Calculated properties

GGA-PBEsol predicts that Rh3Cr in #139 has a cell parameter a of 3.741 angstrom, a unit-cell edge length c of 7.465 angstrom, a crystal density of 11.47 g/cm3, an average nearest-neighbor distance of 2.642 angstrom and a min. internuclear distance of 2.642 angstrom. r²SCAN predicts that the Pd_Au defect in CuAu in #51 (1 out of 16) has a cell parameter a of 4.501 angstrom, a unit-cell parameter b of 2.802 angstrom, a unit-cell edge length c of 4.582 angstrom, an avg. dopant–NN distance (12 neighbors) of 2.727 angstrom and a ΔV/V (per-atom volumes) of -0.600 %. r²SCAN predicts that the I_Te defect (site 9 of 9) in ordered ZnS0.1Te0.9 in #8 (I doping level: 5.56%) has a cell parameter a of 35.10 angstrom, a unit-cell parameter b of 4.308 angstrom, a unit-cell edge length c of 7.433 angstrom, an avg. dopant–NN distance (4 neighbors) of 2.864 angstrom and a ΔV/V (per-atom volumes) of 1.498 %. r²SCAN gives a two-dimensional (2D) nanosheet of MoWSeTe3 a cell parameter a of 3.496 angstrom, a unit-cell parameter b of 6.057 angstrom and a height difference Δz between the highest and lowest atoms of 3.663 angstrom. r²SCAN predicts that the C_N defect (site 3 of 3) in AlIn2Sc3N6 in #164 (1 out of 18) has a cell parameter a of 3.207 angstrom, a unit-cell edge length c of 15.39 angstrom, an avg. dopant–NN distance (6 neighbors) of 2.232 angstrom and a ΔV/V (per-atom volumes) of 0.711 %. r²SCAN gives the Ni_Fe defect in Fe2TiSr3O9 in #164 (1 out of 6) a cell parameter a of 5.443 angstrom, a unit-cell edge length c of 6.657 angstrom, an avg. dopant–NN distance (6 neighbors) of 1.974 angstrom and a ΔV/V (per-atom volumes) of -0.687 %. r²SCAN predicts that Ga substituting for In (site 6 of 8) in In2AsSb in Cm (1 in 24) has a cell parameter a of 7.736 angstrom, a unit-cell parameter b of 4.467 angstrom, a unit-cell edge length c of 29.32 angstrom, an avg. dopant–NN distance (4 neighbors) of 2.651 angstrom and a ΔV/V (per-atom volumes) of -0.859 %. r²SCAN predicts that Sb substituting for Ge in GaGe2Bi in I-42d (1 in 16) has a cell parameter a of 6.068 angstrom, a unit-cell edge length c of 12.17 angstrom, an avg. dopant–NN distance (4 neighbors) of 2.808 angstrom and a ΔV/V (per-atom volumes) of 1.903 %. HSE gives BiAgSF2 in #63 a cell parameter a of 3.855 angstrom, a unit-cell parameter b of 14.55 angstrom, a unit-cell edge length c of 7.235 angstrom, a crystal density of 6.333 g/cm3, an average nearest-neighbor distance of 2.339 angstrom and a min. internuclear distance of 2.328 angstrom. r²SCAN predicts that the Te_Br defect in CdRb2Cl2Br2 in #139 (1 out of 10) has a cell parameter a of 5.279 angstrom, a unit-cell edge length c of 17.01 angstrom, a ⟨dNN⟩ at the dopant site of 2.821 angstrom and a ΔV/V (per-atom volumes) of 1.422 %. r²SCAN predicts that CuPd6Ba2P in #166 has a cell parameter a of 6.834 angstrom, a unit-cell edge length c of 15.28 angstrom, a crystal density of 8.125 g/cm3, an average nearest-neighbor distance of 2.531 angstrom and a min. internuclear distance of 2.360 angstrom. GGA-PBEsol gives Se substituting for Te in a sheet of Li2TeI6 (1 in 7) a cell parameter a of 7.185 angstrom, a height difference Δz between the highest and lowest atoms of 3.409 angstrom, an avg. dopant–NN distance (6 neighbors) of 2.806 angstrom and a relative change in area per atom of -0.531 %. HSE predicts that the Co_Mg defect in orthorhombic magnesium silicon nitride (1 out of 8) has a cell parameter a of 5.264 angstrom, a unit-cell parameter b of 6.429 angstrom, a unit-cell edge length c of 4.981 angstrom, an avg. dopant–NN distance (4 neighbors) of 2.068 angstrom and a ΔV/V (per-atom volumes) of -0.335 %. r²SCAN predicts that the Pd_Mo defect in A15 PtMo3 (Pd doping level: 8.33%) has a cell parameter a of 4.982 angstrom, an avg. dopant–NN distance (14 neighbors) of 2.888 angstrom and a ΔV/V (per-atom volumes) of -0.117 %. r2SCAN+D3(BJ) predicts that the Bi_Pt defect (site 1 of 2) in Pt3TiS8 in #164 (1 out of 12) has a cell parameter a of 3.528 angstrom, a unit-cell edge length c of 21.68 angstrom, an avg. dopant–NN distance (6 neighbors) of 2.640 angstrom and a ΔV/V (per-atom volumes) of 2.788 %. r²SCAN gives the Mo_Al defect (next to 8 Al and 3 Mn) in rhombohedral Al8Mn5 (1 out of 16) a cell parameter a of 12.73 angstrom, a unit-cell edge length c of 8.026 angstrom, an avg. dopant–NN distance (11 neighbors) of 2.752 angstrom and a ΔV/V (per-atom volumes) of 1.396 %.